DFT results

BeCo2O4 in Fd-3m, no. 227 (temperature: 300) was studied in Boltzmann equation in r2SCAN+U, where its average lattice thermal conductivity at room temperature (r2SCAN+U) equals 78.5 W/m-K, its lattice thermal conductivity along the least conductive direction at room temperature (BTE, r2SCAN+U) equals 78.52 W/m-K, its ratio of maximum to minimum directional lattice thermal conductivity at room temperature from the Boltzmann transport equation with r2SCAN+U equals 1.00, its average phonon linewidth-to-frequency ratio at room temperature from the Boltzmann transport equation with r2SCAN+U equals 0.22 % and its relative contribution of phonon coherences to the lattice thermal conductivity at room temperature (BTE, r2SCAN+U) equals 0.50 %.